{"formula": "ThZrO₄", "sg": "P2₁, #4", "xc": "HSEsol", "calculated band gap Eg [eV]": 5.69}
{"formula": "Ba₃La₂Bi₃", "sg": "P6₃/mcm, #193", "xc": "HSE06 hybrid DFT", "calculated band gap Eg [eV]": 0.00}